Calculated properties

According to DFT-LDA, HgNiPt₄ (space group P4/mmm) has a compression modulus of 252 GPa. At the DFT (r2SCAN) level, gamma-magnesium orthogermanate (pressure: 2.5 GPa) shows a me* of 0.35 mₑ. According to HSE06+D3, LiSbS₂ (space group Pnma) has a photon energy at which the absorption coefficient reaches 10 μm⁻¹ of 2.775 eV, a power reflection coefficient at 589 nm of 24.79 %, a n at 589 nm of 2.983, an extinction coefficient κ (λ = 589 nm) of 0.000, a n at 193 nm of 1.584 and an extinction coefficient κ (λ = 193 nm) of 1.861. According to PET-OMAD-S (machine-learned potential), Li₆Ta₇ (space group R3̄m) (remark: without LO-TO splitting) has a maximum zone-center phonon frequency (no LO-TO splitting) of 607 1/cm. According to DFT (PBEsol), InNi₃ (space group P6₃/mmc) (pressure: 8 GPa) has a volume of 12.0 Å^3/atom. According to OFR2, Al₄Fe (space group I4/m) has a DOS near EF (about ±0.2 eV) of 0.486 states/eV per atom. According to r2SCAN-L, SnInAu₂ (space group Pmmn) (initial space group Pmmn) has a volume of 23.2 Å^3/atom. At the r2SCAN+D3(BJ) level, ordered W₀.₇₅Mo₀.₂₅SeTe (space group Cm) (ε = +2% along [100], all other strain components zero) (remark: doubtful) shows a me* of 0.54 mₑ.